CoNb2(P2O7)3 (P21/c) by PET-OMat corrected by r2SCAN+U, by classical dynamics -> mean linear thermal expansion from 300 K to 1200 K in dynamics under a potential corrected by DFT 10.9 10⁻⁶/K
Ni2CoP2O8 (No. 4) by PET-OMat corrected by r2SCAN+U, by classical dynamics -> mean linear thermal expansion from 300 K to 1200 K in dynamics under a potential corrected by DFT 12.4 10⁻⁶/K
monazite TbPO4 by PET-OMat corrected by r2SCAN, by classical dynamics -> mean linear thermal expansion from 300 K to 1200 K in dynamics under a potential corrected by DFT 11.1 10⁻⁶/K
VTi2O5 (No. 15) by PET-OMat corrected by r2SCAN, by classical dynamics -> mean linear thermal expansion from 300 K to 1200 K in dynamics under a potential corrected by DFT 8.7 10⁻⁶/K